DFT results

amorphous In-Ga-Zn oxide (In:Ga:Zn = 2:1:1), O atom (bonded to 3 In; to 4 In without the defect; 2.98 Å from the defect) at an O vacancy (charge +2; the missing O was bonded to 3 In and 1 Zn; nearest metals Zn at 2.1 Å, In at 2.2 Å, In at 2.8 Å, In at 2.9 Å and Ga at 3.1 Å) / r2SCAN meta-GGA (remark: not checked against measurements; a learned potential made the glass; includes a lasting rearrangement of the glass; without the cell's charged background, about 0.2 eV higher per unit of positive charge; with the core hole its sign may differ) / initial-state O 1s core-level binding energy shift relative to the O average in the defect-free film: -0.13 eV / change in the atom's initial-state O 1s binding energy on introducing the defect: -0.16 eV
low-density non-crystalline InGaZnO4 (mass density 5.24 g/cm³), O atom (bonded to 2 In and 1 Zn; 1.68 Å from the defect) at interstitial H (charge -1; as a hydroxyl; nearest metals Ga at 2.5 Å, In at 2.6 Å, Zn at 2.8 Å, In at 3.0 Å and In at 3.1 Å) / r2SCAN meta-GGA (remark: not checked against measurements; a learned potential made the glass; metals trap two of the electrons, and in HSE06 such forms are almost never as stable as charge +1; without the cell's charged background, about 0.2 eV higher per unit of positive charge; with the core hole its sign may differ) / initial-state O 1s core-level binding energy shift relative to the O average in the defect-free film: -0.29 eV / change in the atom's initial-state O 1s binding energy on introducing the defect: 0.26 eV
amorphous In-Ga-Zn oxide (In:Ga:Zn = 1:1:2), O atom (bonded to 1 In, 1 Ga and 1 Zn; 1.58 Å from the defect) at interstitial H (charge +1; as a hydroxyl; nearest metals In at 2.5 Å, Zn at 2.5 Å, In at 2.7 Å, In at 2.7 Å and Zn at 2.7 Å) / r2SCAN meta-GGA (remark: not checked against measurements; a learned potential made the glass; without the cell's charged background, about 0.2 eV higher per unit of positive charge; with the core hole its sign may differ) / initial-state O 1s core-level binding energy shift relative to the O average in the defect-free film: -0.03 eV / change in the atom's initial-state O 1s binding energy on introducing the defect: 0.39 eV
In-Ga-O in the amorphous phase (In:Ga at. ratio 2:1), O atom (bonded to 3 In and 1 Ga; 3.51 Å from the defect) at interstitial H (charge +1; as a hydroxyl; nearest metals Ga at 2.5 Å, Ga at 2.6 Å, In at 2.7 Å, In at 2.8 Å and In at 2.9 Å) / r2SCAN meta-GGA (remark: not checked against measurements; a learned potential made the glass; without the cell's charged background, about 0.2 eV higher per unit of positive charge; with the core hole its sign may differ) / initial-state O 1s core-level binding energy shift relative to the O average in the defect-free film: 0.27 eV / change in the atom's initial-state O 1s binding energy on introducing the defect: 0.20 eV
amorphous 1:2:1 indium-gallium-zinc oxide, O atom (bonded to 1 In, 2 Ga and 1 Zn; 2.48 Å from the defect) at an O vacancy holding one H (charge +1; as H on metal; the missing O was bonded to 1 Ga and 3 Zn; nearest metals Zn at 1.7 Å, Zn at 1.9 Å, Zn at 2.1 Å, Ga at 2.7 Å and In at 3.5 Å) / r2SCAN meta-GGA (remark: not checked against measurements; a learned potential made the glass; without the cell's charged background, about 0.2 eV higher per unit of positive charge; with the core hole its sign may differ) / initial-state O 1s core-level binding energy shift relative to the O average in the defect-free film: 0.24 eV / change in the atom's initial-state O 1s binding energy on introducing the defect: 0.64 eV
amorphous In-Ga-Zn oxide (In:Ga:Zn = 3:2:1), O atom (bonded to 3 In and 1 Ga; 3.02 Å from the defect) at an O vacancy holding two H (charge +2; as one H on metal and a hydroxyl; the missing O was bonded to 2 In, 1 Ga and 1 Zn; nearest metals Ga at 1.9 Å, Zn at 2.4 Å, In at 2.7 Å, In at 3.0 Å and In at 3.7 Å) / r2SCAN meta-GGA (remark: not checked against measurements; a learned potential made the glass; without the cell's charged background, about 0.2 eV higher per unit of positive charge; with the core hole its sign may differ) / initial-state O 1s core-level binding energy shift relative to the O average in the defect-free film: -0.05 eV / change in the atom's initial-state O 1s binding energy on introducing the defect: 0.26 eV
amorphous 2:2:1 indium-gallium-zinc oxide, O atom (neighbours Ga at 1.84 Å (which has 4 O), Zn at 1.94 Å (4 O), Ga at 1.97 Å (5 O)), non-defective cell, melt-quench realization 2 / r2SCAN meta-GGA (remark: not checked against measurements; a learned potential made the glass) / initial-state O 1s core-level binding energy shift relative to the O average in the defect-free film: -0.30 eV
a-Ga2O3, O atom (bonded to 3 Ga; 2.90 Å from the defect) at an O vacancy holding one H (charge -1; as H on metal; the missing O was bonded to 3 Ga; nearest metals Ga at 1.3 Å, Ga at 1.6 Å, Ga at 2.6 Å, Ga at 3.5 Å and Ga at 3.5 Å) / r2SCAN meta-GGA (remark: not checked against measurements; a learned potential made the glass; metals trap two of the electrons, and in HSE06 such forms are almost never as stable as charge +1; without the cell's charged background, about 0.2 eV higher per unit of positive charge; with the core hole its sign may differ) / initial-state O 1s core-level binding energy shift relative to the O average in the defect-free film: 0.09 eV / change in the atom's initial-state O 1s binding energy on introducing the defect: -0.28 eV
amorphous 5:1:6 indium-gallium-zinc oxide, O atom (bonded to 1 In, 1 Ga and 2 Zn; 3.17 Å from the defect) at an O vacancy holding one H (charge +1; as H on metal; the missing O was bonded to 1 In, 1 Ga and 2 Zn; nearest metals Zn at 1.9 Å, In at 2.0 Å, Ga at 2.9 Å, Zn at 3.5 Å and Zn at 3.6 Å) / r2SCAN meta-GGA (remark: not checked against measurements; a learned potential made the glass; includes a lasting rearrangement of the glass; without the cell's charged background, about 0.2 eV higher per unit of positive charge; with the core hole its sign may differ) / initial-state O 1s core-level binding energy shift relative to the O average in the defect-free film: 0.00 eV / change in the atom's initial-state O 1s binding energy on introducing the defect: -0.01 eV
amorphous 5:1:3 indium-gallium-zinc oxide, O atom (bonded to 1 In and 2 Zn; 3.45 Å from the defect) at an O vacancy holding one H (charge +1; as H on metal; the missing O was bonded to 1 Ga and 2 Zn; nearest metals Ga at 1.8 Å, Zn at 2.0 Å, Zn at 2.3 Å, Zn at 2.9 Å and Zn at 3.2 Å) / r2SCAN meta-GGA (remark: not checked against measurements; a learned potential made the glass; without the cell's charged background, about 0.2 eV higher per unit of positive charge; with the core hole its sign may differ) / initial-state O 1s core-level binding energy shift relative to the O average in the defect-free film: -0.54 eV / change in the atom's initial-state O 1s binding energy on introducing the defect: 0.04 eV
In-Zn-O in the amorphous phase (In:Zn at. ratio 1:5), O atom (bonded to 1 In and 3 Zn; 3.36 Å from the defect) at an O vacancy holding one H (charge -1; as H on metal; the missing O was bonded to 4 Zn; nearest metals Zn at 1.8 Å, Zn at 1.9 Å, Zn at 2.2 Å, Zn at 2.8 Å and Zn at 3.4 Å) / r2SCAN meta-GGA (remark: not checked against measurements; a learned potential made the glass; it may ionize in a larger cell; metals trap two of the electrons, and in HSE06 such forms are almost never as stable as charge +1; without the cell's charged background, about 0.2 eV higher per unit of positive charge; with the core hole its sign may differ) / initial-state O 1s core-level binding energy shift relative to the O average in the defect-free film: 0.50 eV / change in the atom's initial-state O 1s binding energy on introducing the defect: 0.16 eV
amorphous 4:1:1 indium-gallium-zinc oxide, O atom (bonded to 3 In and 1 Zn; 2.58 Å from the defect) at interstitial H (charge -1; as H on metal; nearest metals In at 1.8 Å, Zn at 2.1 Å, In at 2.6 Å, Zn at 2.8 Å and In at 3.0 Å) / r2SCAN meta-GGA (remark: not checked against measurements; a learned potential made the glass; usually not the lowest form at this charge; without the cell's charged background, about 0.2 eV higher per unit of positive charge; with the core hole its sign may differ) / initial-state O 1s core-level binding energy shift relative to the O average in the defect-free film: 0.56 eV / change in the atom's initial-state O 1s binding energy on introducing the defect: -0.10 eV
amorphous 1:3:2 indium-gallium-zinc oxide, O atom (bonded to 1 In and 2 Ga; 2.65 Å from the defect) at an O vacancy holding two H (charge 0; as two H on metals; the missing O was bonded to 1 In, 1 Ga and 2 Zn; nearest metals Zn at 1.7 Å, Ga at 1.9 Å, Zn at 2.3 Å, In at 2.4 Å and Zn at 3.5 Å) / r2SCAN meta-GGA (remark: not checked against measurements; a learned potential made the glass; with the core hole its sign may differ) / initial-state O 1s core-level binding energy shift relative to the O average in the defect-free film: -0.02 eV / change in the atom's initial-state O 1s binding energy on introducing the defect: -0.09 eV
amorphous In-Ga-Zn oxide (In:Ga:Zn = 4:2:3), O atom (bonded to 3 In and 1 Zn; 3.79 Å from the defect) at an O vacancy (charge +2; the missing O was bonded to 1 In, 1 Ga and 1 Zn; nearest metals Zn at 2.1 Å, Ga at 2.4 Å, In at 2.5 Å, In at 3.0 Å and Zn at 3.0 Å) / r2SCAN meta-GGA (remark: not checked against measurements; a learned potential made the glass; without the cell's charged background, about 0.2 eV higher per unit of positive charge; with the core hole its sign may differ) / initial-state O 1s core-level binding energy shift relative to the O average in the defect-free film: -0.25 eV / change in the atom's initial-state O 1s binding energy on introducing the defect: 0.08 eV
amorphous 3:1:1 indium-gallium-zinc oxide, O atom (bonded to 2 In, 1 Ga and 1 Zn; 3.86 Å from the defect) at an O vacancy (charge 0; the missing O was bonded to 3 In; nearest metals In at 1.9 Å, In at 1.9 Å, In at 2.0 Å, Ga at 3.5 Å and In at 3.8 Å) / r2SCAN meta-GGA (remark: not checked against measurements; a learned potential made the glass; with the core hole its sign may differ) / initial-state O 1s core-level binding energy shift relative to the O average in the defect-free film: 0.21 eV / change in the atom's initial-state O 1s binding energy on introducing the defect: -0.03 eV
amorphous In-Ga-Zn oxide (In:Ga:Zn = 1:3:6), O atom (bonded to 1 Ga and 2 Zn; to 1 In, 1 Ga and 2 Zn without the defect; 2.58 Å from the defect) at interstitial H (charge -1; as H on metal; nearest metals Ga at 1.6 Å, Zn at 1.9 Å, Ga at 2.5 Å, Zn at 3.2 Å and Zn at 3.5 Å) / r2SCAN meta-GGA (remark: not checked against measurements; a learned potential made the glass; usually not the lowest form at this charge; without the cell's charged background, about 0.2 eV higher per unit of positive charge; with the core hole its sign may differ) / initial-state O 1s core-level binding energy shift relative to the O average in the defect-free film: -0.16 eV / change in the atom's initial-state O 1s binding energy on introducing the defect: -0.19 eV